Calculated properties

Crystal  System  Theory  Remark  Result
TiN(001)/a-HfO₂/TiN(001) stack  model's 17 Hf atoms bonded to six O in the amorphous HfO2 in a stack  PBEsol on r²SCAN geometries  atoms' shifts narrowly missed their lab check; one small model of the interface; the stack has a lower, rebuilt form; the shift's zero is unsure by a few tenths of an eV; the frozen core made Hf's shifts 21% too large in test molecules  average initial-state Hf 4f core-level shift relative to the mean line in amorphous HfO₂ 3 to 5.5 Å from the metal -0.06 eV; min. initial-state Hf 4f BE shift vs. the mean BE in a-HfO₂, 3–5.5 Å from the metal -0.78 eV; highest Hf 4f binding energy shift in the initial-state approximation, relative to the average binding energy in amorphous HfO₂ at 3–5.5 Å from the metal 0.55 eV
GaN(0001)–HfO₂ interface structure  model's 10 Hf atoms bonded to six O in the amorphous HfO2 in a stack  PBEsol on HSE06 geometries  atoms' shifts narrowly missed their lab check; one small model of the interface; the frozen core made Hf's shifts 21% too large in test molecules  site-averaged Hf 4f XPS binding energy shift from the mean peak position inside the amorphous HfO₂ (initial-state approximation) -0.12 eV; lowest initial-state contribution to the hafnium 4f chemical shift from the mean peak position inside the amorphous HfO₂ -0.43 eV; highest initial-state Hf 4f CLS from the average line in the interior of the amorphous HfO₂ 0.16 eV